Calculated properties

At the ωB97X-D3(BJ) level, gaseous Bi(NMe2)⁻ (doublet, anion of: (dimethylamido)bismuth) shows a Bi-N distance of 2.185 Å.

At the PBE0-D3(BJ) level, gaseous Bi(NH2)3 shows a Bi-N distance (centre to ligand) of 2.132 Å, an intrinsic atomic orbital charge on the central Bi of 1.13 e and a Bader charge on the central Bi of 1.44 e.